Calculated properties

When BaAgInBi2 (I-4m2) is calculated with r²SCAN+rVV10, the mean Bader charge (Ba) is 1.30 e, the mean Bader charge (Ag) is -0.11 e, the mean Bader charge (In) is 0.34 e and the mean Bader charge (Bi) is -0.76 e. When LaAlSi2 (P-3m1) is calculated with r2SCAN meta-GGA, the mean Bader charge (La) is 1.42 e, the mean Bader charge (Al) is 1.82 e and the mean Bader charge (Si) is -1.62 e. We ran r2SCAN meta-GGA on FeCo4Ni4 (No. 139) and found that its mean Bader charge (Fe) is 0.38 e, its mean Bader charge (Co) is 0.06 e and its mean Bader charge (Ni) is -0.16 e. We ran r2SCAN meta-GGA on Hf3Fe2Pd (No. 123) and found that its mean Bader charge (Hf) is 1.33 e, its mean Bader charge (Fe) is -1.28 e and its mean Bader charge (Pd) is -1.44 e. When C8H8O6Zn (No. 15) is calculated with r²SCAN+rVV10, the mean Bader charge (Zn) is 1.41 e, the mean Bader charge (H) is 0.37 e, the mean Bader charge (C) is 0.40 e and the mean Bader charge (O) is -1.27 e. When Ti6MnSn2 (No. 189) is calculated with r2SCAN meta-GGA, the mean Bader charge (Ti) is 0.94 e, the mean Bader charge (Mn) is -2.31 e and the mean Bader charge (Sn) is -1.65 e. We ran r²SCAN+U on NiFe2V3(PO4)6 (No. 1) and found that its mean Bader charge (Ni) is 1.47 e, its mean Bader charge (Fe) is 1.59 e, its mean Bader charge (V) is 2.32 e, its mean Bader charge (P) is 3.90 e and its mean Bader charge (O) is -1.46 e. When FeSi4As4 (No. 1) is calculated with r2SCAN meta-GGA, the mean Bader charge (Fe) is -0.05 e, the mean Bader charge (Si) is 0.99 e and the mean Bader charge (As) is -0.97 e. When Mg2TeS (R3m) is calculated with r²SCAN+rVV10, the mean Bader charge (Mg) is 1.64 e, the mean Bader charge (Te) is -1.60 e and the mean Bader charge (S) is -1.69 e. We ran r2SCAN meta-GGA on Sc2NSe (R-3m) and found that its mean Bader charge (Sc) is 1.69 e, its mean Bader charge (N) is -2.02 e and its mean Bader charge (Se) is -1.37 e. We ran r²SCAN+rVV10 on CsMgSbTe3 (No. 36) and found that its mean Bader charge (Cs) is 0.78 e, its mean Bader charge (Mg) is 1.59 e, its mean Bader charge (Sb) is 0.66 e and its mean Bader charge (Te) is -1.01 e. We ran r2SCAN meta-GGA on Zr2Fe2Ge2C (No. 12) and found that its mean Bader charge (Zr) is 1.66 e, its mean Bader charge (Fe) is 0.24 e, its mean Bader charge (Ge) is -1.04 e and its mean Bader charge (C) is -1.74 e. When FeV2S4 (P1) is calculated with r2SCAN meta-GGA, the mean Bader charge (Fe) is 1.16 e, the mean Bader charge (V) is 1.48 e and the mean Bader charge (S) is -1.03 e. We ran r2SCAN meta-GGA on YVO2(SeO3)2 (No. 39) and found that its mean Bader charge (Y) is 2.33 e, its mean Bader charge (V) is 2.33 e, its mean Bader charge (Se) is 2.15 e and its mean Bader charge (O) is -1.12 e. When In2Bi3 (No. 1) is calculated with r²SCAN+rVV10, the mean Bader charge (In) is 0.27 e and the mean Bader charge (Bi) is -0.18 e. When Mg5PtIn (No. 123) is calculated with r2SCAN meta-GGA, the mean Bader charge (Mg) is 1.45 e, the mean Bader charge (Pt) is -4.23 e and the mean Bader charge (In) is -3.03 e. When ScIrCuIn (F-43m) is calculated with r2SCAN meta-GGA, the mean Bader charge (Sc) is 1.60 e, the mean Bader charge (Ir) is -1.70 e, the mean Bader charge (Cu) is -0.30 e and the mean Bader charge (In) is 0.40 e. We ran r²SCAN+U on CsPb2PuO6 (R3) and found that its mean Bader charge (Cs) is 0.87 e, its mean Bader charge (Pb) is 1.39 e, its mean Bader charge (Pu) is 2.74 e and its mean Bader charge (O) is -1.06 e. When YIr2Ga3 (No. 63) is calculated with r2SCAN meta-GGA, the mean Bader charge (Y) is 1.74 e, the mean Bader charge (Ir) is -1.28 e and the mean Bader charge (Ga) is 0.27 e. When RbMn(CN)3 (P21/c) is calculated with r2SCAN meta-GGA, the mean Bader charge (Rb) is 0.90 e, the mean Bader charge (Mn) is 1.45 e, the mean Bader charge (C) is 0.77 e and the mean Bader charge (N) is -1.55 e. We ran r²SCAN+rVV10 on HfSeS (No. 11) and found that its mean Bader charge (Hf) is 2.16 e, its mean Bader charge (Se) is -1.03 e and its mean Bader charge (S) is -1.13 e. When V5CAs3 (P63/mcm) is calculated with r2SCAN meta-GGA, the mean Bader charge (V) is 1.09 e, the mean Bader charge (C) is -1.60 e and the mean Bader charge (As) is -1.28 e. We ran r²SCAN+rVV10 on CsCe2S6 (No. 38) and found that its mean Bader charge (Cs) is 0.83 e, its mean Bader charge (Ce) is 1.92 e and its mean Bader charge (S) is -0.78 e. When MoFe3Ir12 (P4/mmm) is calculated with r2SCAN meta-GGA, the mean Bader charge (Mo) is 1.26 e, the mean Bader charge (Fe) is 0.92 e and the mean Bader charge (Ir) is -0.33 e.